Calculated properties

r2SCAN meta-GGA gives Al4GaV4 (I4/mmm) a ρλ product along the least favorable axis of 30.0 ×10⁻¹⁶ Ω m².